| compound | case | method | remark | result |
|---|---|---|---|---|
| P-6m2 MoP(10-10) on P63/mmc Mg3BN3(10-10) | - | r2SCAN+rVV10 | - | smallest cross-interface atomic separation 1.68 Å; potential step due to the interface dipole 1.70 eV |
| cubic ZrRu(110)/orthorhombic Ag2O3(010) | - | r2SCAN+rVV10 with HSE06 band edges | this method failed a lab check: a barrier's change between two metals on one substrate | n-type SBH 0.25 eV; p-type SBH 1.45 eV |
| TiSi2-type RuAl2(001)/trigonal SrMg2As2(10-11) interface | - | r2SCAN+rVV10 | - | ideal work of separation 1.17 J/m^2; smallest cross-interface atomic separation 2.65 Å; potential step due to the interface dipole 2.22 eV |
| ferroelectric orthorhombic ZrO2(100) on rhombohedral BaGeF6(10-10) | - | r2SCAN+rVV10 with HSE06 band edges | - | valence band offset of the film with respect to the substrate 3.40 eV; conduction band offset of the film with respect to the substrate 0.34 eV |
| P21/c Sr2B2O5(001) on Fd-3m La2Hf2O7(110) | - | r2SCAN+rVV10 with HSE06 band edges | - | valence band offset of the film with respect to the substrate 0.06 eV; conduction band offset of the film with respect to the substrate 0.32 eV |
| tetragonal TiAl3(101)/rhombohedral Bi2Se3(0001) interface | - | r2SCAN+rVV10 | - | smallest cross-interface atomic separation 2.34 Å; potential step due to the interface dipole -0.75 eV |
| a-ZrO2 with a BiCa metal gate | - | r2SCAN with HSE06 band edges | a learned potential made the glass; doubtful | p-type SBH 4.326 eV |
| SnO2-ended BaSnO3(001) (cubic perovskite structure)/Bi(0001) interface | - | r2SCAN+rVV10 | - | interface spacing 2.22 Å |
| Pt2Si(001)/Si(001) interface with P substituted for Si | 1.69×10¹⁴ per cm² | HSE06 | the Fermi level reaches a band edge; an idealized interface; the same calculation in r2SCAN failed its lab check | Φ_Bn -0.01 eV; hole Schottky barrier height 1.16 eV |
| amorphous Ta2O5 on SiGe | - | dielectric-dependent PBE0 | a learned potential made the glass; this method failed its lab check | calculated band-gap energy of the gate insulator 5.679 eV |
| orthorhombic V3B4(001)/rhombohedral KBrO3(11-20) | - | r2SCAN+rVV10 with HSE06 band edges | this method failed a lab check: a barrier's change between two metals on one substrate | n-type SBH 1.61 eV; p-type SBH 3.17 eV |
| MgLa/diamond(100) Schottky contact | - | r2SCAN with HSE06 band edges | this method failed its lab check | n-type SBH 4.17 eV; p-type SBH 1.12 eV |
| tetragonal Ta2Si(101)/monoclinic LuNbO4(010) interface | - | r2SCAN+rVV10 | - | smallest cross-interface atomic separation 1.78 Å; potential step due to the interface dipole 0.04 eV |
| amorphous Zr0.8Ti0.2O1.45N0.36 on 4H-SiC | - | r2SCAN with hybrid band edges | a learned potential made the glass | hole injection barrier 1.263 eV |
| Sc3CoC4 on AlSb(110) | - | r2SCAN with HSE06 band edges | this method failed its lab check | n-type SBH 0.85 eV; p-type SBH 0.72 eV |
| monolayer WSi2N4 on W(110) | - | r2SCAN+rVV10 | - | unrelaxed interfacial cleavage energy 0.429 J/m^2; interface distance d 3.424 Å; work function Φ of the contact 4.896 eV; VL shift on addition of the two-dimensional layer -0.971 eV |
| Sn_Si substitutional impurity at the MoSi2(110)∥Si(001) interface | 1.12×10¹⁴ per cm² | r²SCAN | an idealized interface; this method failed its lab check | impurity energy at the interface relative to the Si interior -0.41 eV; interfacial segregation energy relative to bulk MoSi2 -1.83 eV; partitioning energy (bulk MoSi2 minus bulk Si) 1.43 eV; n-type SBH modulation by the interfacial dopant, relative to the undoped contact -0.04 eV |
| orthorhombic Nb3B4(011)/cubic MgSe(100) | - | r2SCAN+rVV10 with HSE06 band edges | this method failed a lab check: a barrier's change between two metals on one substrate | n-type SBH -0.16 eV; p-type SBH 2.70 eV |
| Pm-3m NbO(100) on P-6m2 TaN(10-10) | - | r2SCAN+rVV10 | - | ideal work of separation 4.74 J/m^2; smallest cross-interface atomic separation 2.27 Å; contact potential across the interface -2.40 eV |
| a-HfSiO4 with a NbTi metal gate | - | r²SCAN | a learned potential made the glass | metal work function after separation from the dielectric 3.529 eV; work of separation with slabs frozen at the interface geometry 3.165 J/m^2 |
| a-SiO2 with a NiSb metal gate | - | r2SCAN with HSE06 band edges | a learned potential made the glass; doubtful | p-type SBH 4.654 eV |
| P63/mmc CaIn2P2(0001) on P213 RuSi(100) | - | r2SCAN+rVV10 with HSE06 band edges | - | valence band offset of the film with respect to the substrate 0.26 eV; conduction band offset of the film with respect to the substrate 0.71 eV |
| rhombohedral CaPtF6(01-12) on perovskite SrBiO3(011) | - | r2SCAN+rVV10 with HSE06 band edges | - | valence band offset of the film with respect to the substrate -3.01 eV; conduction band offset of the film with respect to the substrate 0.54 eV |
| Zr2Si/Si(110) Schottky contact, with segregated Sn | - | r2SCAN with HSE06 band edges | this method failed its lab check | n-type SBH 0.33 eV; p-type SBH 0.79 eV |
| TiGe2/AlN(10-10) Schottky contact | - | r2SCAN with HSE06 band edges | this method failed its lab check | n-type SBH 2.17 eV; p-type SBH 3.44 eV |
| rhombohedral AgScO2(0001)/hexagonal MoSe2(0001) interface | - | r2SCAN+rVV10 | - | ideal work of separation 0.87 J/m^2; smallest cross-interface atomic separation 2.47 Å; potential step due to the interface dipole -0.20 eV |
| Pm-3m SmRh(110) on Fd-3m Fe3O4(110) | - | r2SCAN+rVV10 | - | ideal work of separation 2.79 J/m^2; smallest cross-interface atomic separation 2.26 Å; contact potential across the interface -1.69 eV |
| CdSe/ZnSe0.0625Te0.9375 heterojunction, (110) orientation, at the in-plane lattice constant of CdSe | - | HSE06+SOC | - | conduction band offset of the second layer with respect to the first layer 1.193 eV; valence band offset of the first layer with respect to the second layer -0.763 eV; calculated E_g(first layer) 1.387 eV; calculated E_g(second layer) 1.817 eV |
| a-HfO2 with a largely disordered Pt3Lu metal gate, with 4.5 interfacial O atoms per nm² | - | r2SCAN with HSE06 band edges | a learned potential made the glass; doubtful | p-type SBH 2.89 eV |
| α-Al(110)/orthorhombic Ca3GeO(121) interface | - | r2SCAN+rVV10 | this method failed a lab check: work of separation | ideal work of separation 1.10 J/m^2 |
| trigonal CaCd2P2(0001)/orthorhombic Ag5SbS4(110) interface | - | r2SCAN+rVV10 | - | ideal work of separation 0.50 J/m^2; smallest cross-interface atomic separation 2.51 Å; potential step due to the interface dipole -0.55 eV |
| a-Al2O3 with a crystalline NbPt metal gate | - | r²SCAN | a learned potential made the glass; this method failed its lab check | effective metal work function 4.459 eV |